{"compound": "amorphous mixed oxide of indium, gallium and zinc in the atomic proportions 2:1:3", "system": "O atom (neighbours Ga at 1.84 Å (which has 5 O), Zn at 1.88 Å (4 O), Zn at 1.94 Å (4 O); 2.76 Å from the defect) at an O vacancy holding one H (charge +1; as H on metal; the missing O was bonded to 1 In, 1 Ga and 1 Zn; nearest metals Zn at 1.9 Å, In at 2.2 Å, In at 3.0 Å, Zn at 3.1 Å and Zn at 3.1 Å)", "method": "r2SCAN", "remark": "not checked against measurements; a learned potential made the glass; includes a lasting rearrangement of the glass; without the cell's charged background, about 0.2 eV higher per unit of positive charge; with the core hole its sign may differ", "initial-state ΔBE(O 1s) vs. the O mean in the defect-free film [eV]": -0.89, "O 1s binding energy shift in the initial-state approximation, relative to the same atom without the defect [eV]": -0.94}
{"compound": "amorphous indium-gallium oxide (1:5 In:Ga)", "system": "O atom (bonded to 1 In and 2 Ga; 2.94 Å from the defect) at interstitial H (charge -1; as a hydroxyl; nearest metals Ga at 2.3 Å, Ga at 2.8 Å, Ga at 2.8 Å, Ga at 2.8 Å and Ga at 3.2 Å)", "method": "r2SCAN", "remark": "not checked against measurements; a learned potential made the glass; the structure isn't a minimum in HSE06; metals trap two of the electrons, and in HSE06 such forms are almost never as stable as charge +1; without the cell's charged background, about 0.2 eV higher per unit of positive charge; with the core hole its sign may differ", "initial-state ΔBE(O 1s) vs. the O mean in the defect-free film [eV]": -0.18, "O 1s binding energy shift in the initial-state approximation, relative to the same atom without the defect [eV]": 0.07}